DFT results

We ran hybrid DFT (HSE06) on CaSnSi2O7 (C2) and found that its computed band gap is 5.49 eV.
We ran WC on CuCNO (P6$_{3}$mc) (remark: doubtful) and found that its hole mass (harmonic mean over directions) is 2.133 m_e.
We ran HSE12 on W$_{2}$GaC (P6$_{3}$/mmc) (P = 6 GPa) (remark: without LO-TO splitting) and found that its highest zone-center phonon is 690 cm-1.
We ran hybrid DFT (HSE06) on Sc$_{2}$SbS (R-3m) and found that its density of states within about 0.2 eV of the Fermi level is 0.379 states/eV per atom, its mean Fermi velocity is 5.743 10⁵ m/s, its shear modulus (Hill average) is 54.63 GPa, its Young's modulus (Hill average) is 135.2 GPa, its elastic constant C11 is 146.6 GPa and its elastic constant C12 is 39.21 GPa.
When TlBiTe$_{2}$ (R3m) is calculated with PET-OMat-S (machine-learned potential), the lowest optical phonon at the zone centre (negative if imaginary) is 30.35 cm⁻¹.
We ran PBEsol+SOC on Ba$_{3}$FeBi$_{2}$O$_{9}$ (P-3m1) and found that its density of states within about 0.4 eV of the Fermi level is 0.145 states/eV per atom, its largest spin moment on one atom is 3.523 μB and its largest orbital moment on one atom, in size is 0.037 μB.
When MnPbAl$_{2}$ (I4/mmm) (using the MnGaAl$_{2}$ cell parameters) is calculated with DFT (r2SCAN) (remark: without LO-TO splitting), the highest zone-center phonon is 379 cm-1.
We ran HSE06+D3(BJ) on ZrMoS$_{4}$ (Pm) and found that its computed band gap is 0.00 eV.